First-principles data

formula; system; theory; remark; result
isolated neutral F–Co atom pair; lowest electronic state found, the interaction energy over the bare nuclei's repulsion; scalar-relativistic r²SCAN; "not checked against measurements; r2SCAN's free Co atom has a configuration that isn't the lowest in CCSD(T)"; "φ(r = 0.7 Å) 0.0278; φ(r = 0.8 Å) 0.0188; φ(r = 0.9 Å) 0.0125; φ(r = 1 Å) 0.00774; φ(r = 1.1 Å) 0.00429; φ(r = 1.2 Å) 0.00187"
isolated neutral Sn–Pt atom pair; lowest electronic state found, the interaction energy over the bare nuclei's repulsion; scalar-relativistic r²SCAN; "not checked against measurements; lacks spin-orbit coupling, which matters here"; "φ(r = 1.8 Å) 0.000117; φ(r = 2 Å) -7.94e-05; φ(r = 2.2 Å) -0.000165"
an isolated pair of neutral O and Mg atoms; lowest electronic state found, the interaction energy over the bare nuclei's repulsion; scalar-relativistic r²SCAN; not checked against measurements; "φ(r = 0.07 Å) 0.628; φ(r = 0.1 Å) 0.532; φ(r = 0.125 Å) 0.466; φ(r = 0.15 Å) 0.413; φ(r = 0.2 Å) 0.333; φ(r = 0.25 Å) 0.273"
isolated neutral B–Bi atom pair; lowest electronic state found, the interaction energy over the bare nuclei's repulsion; scalar-relativistic r²SCAN; "not checked against measurements; lacks spin-orbit coupling, which matters here"; "φ(r = 1.4 Å) 0.00202; φ(r = 1.5 Å) 0.00113; φ(r = 1.6 Å) 0.000493; φ(r = 1.8 Å) -0.000266; φ(r = 2 Å) -0.000706"
isolated neutral Xe–Re atom pair; lowest electronic state found, the interaction energy over the bare nuclei's repulsion; scalar-relativistic r²SCAN; not checked against measurements; "φ(r = 0.4 Å) 0.0591; φ(r = 0.45 Å) 0.0461; φ(r = 0.5 Å) 0.0368; φ(r = 0.6 Å) 0.0244; φ(r = 0.7 Å) 0.0164; φ(r = 0.8 Å) 0.0112"
isolated neutral H–Pb atom pair; lowest electronic state found, the interaction energy over the bare nuclei's repulsion; scalar-relativistic r²SCAN; not checked against measurements; "φ(r = 0.3 Å) 0.142; φ(r = 0.35 Å) 0.115; φ(r = 0.4 Å) 0.0932"
isolated neutral Cu–Hf atom pair; lowest electronic state found, the interaction energy over the bare nuclei's repulsion; scalar-relativistic r²SCAN; not checked against measurements; "φ(r = 0.35 Å) 0.0866; φ(r = 0.4 Å) 0.0665; φ(r = 0.45 Å) 0.0520; φ(r = 0.5 Å) 0.0413; φ(r = 0.6 Å) 0.0265; φ(r = 0.7 Å) 0.0167"
isolated neutral Si–Sc atom pair; lowest electronic state found, the interaction energy over the bare nuclei's repulsion; scalar-relativistic r²SCAN; not checked against measurements; "φ(r = 0.15 Å) 0.366; φ(r = 0.2 Å) 0.279; φ(r = 0.25 Å) 0.221; φ(r = 0.3 Å) 0.182; φ(r = 0.35 Å) 0.148; φ(r = 0.4 Å) 0.119"
an isolated pair of neutral Ne and Au atoms; lowest electronic state found, the interaction energy over the bare nuclei's repulsion; scalar-relativistic r²SCAN; not checked against measurements; "φ(r = 1.2 Å) 0.00396; φ(r = 1.3 Å) 0.00270; φ(r = 1.4 Å) 0.00184; φ(r = 1.5 Å) 0.00125; φ(r = 1.6 Å) 0.000856; φ(r = 1.8 Å) 0.000412"
isolated neutral Cs–Ta atom pair; lowest electronic state found, the interaction energy over the bare nuclei's repulsion; scalar-relativistic r²SCAN; "not checked against measurements; lacks spin-orbit coupling, which matters here"; "φ(r = 1.2 Å) 0.00288; φ(r = 1.3 Å) 0.00212; φ(r = 1.4 Å) 0.00155; φ(r = 1.5 Å) 0.00112; φ(r = 1.6 Å) 0.000801; φ(r = 1.8 Å) 0.000401"
an isolated pair of neutral Cl and V atoms; lowest electronic state found, the interaction energy over the bare nuclei's repulsion; scalar-relativistic r²SCAN; not checked against measurements; "φ(r = 0.2 Å) 0.269; φ(r = 0.25 Å) 0.216; φ(r = 0.3 Å) 0.170; φ(r = 0.35 Å) 0.135; φ(r = 0.4 Å) 0.109; φ(r = 0.45 Å) 0.0894"
isolated neutral Ne–Sb atom pair; lowest electronic state found, the interaction energy over the bare nuclei's repulsion; scalar-relativistic r²SCAN; not checked against measurements; "φ(r = 1.1 Å) 0.00845; φ(r = 1.2 Å) 0.00584; φ(r = 1.3 Å) 0.00408; φ(r = 1.4 Å) 0.00290; φ(r = 1.5 Å) 0.00211; φ(r = 1.6 Å) 0.00158"